{"formula": "Nb₂FeNiSi₂", "sg": "Pmc2₁, no. 26", "xc": "DFT-r2SCAN", "D_calc [g/cm³]": 7.29, "signed distance to the hull of all other phases (positive above) [meV per atom]": 9, "energy of cohesion [eV/atom]": 5.90, "N(E_F) [per eV per atom]": 0.29}
{"formula": "ZrTaOs₂", "sg": "Fm3̄m, no. 225", "xc": "r²SCAN+rVV10", "compression modulus [GPa]": 265}
{"formula": "Li8Ca5MgSi4N12", "sg": "P2/m", "xc": "DFT-r2SCAN", "net magnetic moment μ [μB/atom]": 0.00}
{"formula": "Zr₂Te", "sg": "P4/nmm, no. 129", "xc": "DFT-r2SCAN", "compression modulus [GPa]": 41}